Computed values

1. amorphous Al2O3 with 7.2 OH per nm², C atom (bonded to 3 H and C; one of 4 alike) of intact adsorbed Hf(OEt)4, coverage 0.45 per nm²: r²SCAN ΔSCF on r²SCAN+rVV10 geometries (remark: its lab check passed, but had no case like this; one small patch, and a learned potential made the glass; the surface is metastable, as it has a lower form; a bond of the surface opens) C 1s BE (vs. E_vac of the adsorbate-free surface, one-point calibration to experiment) 289.71 eV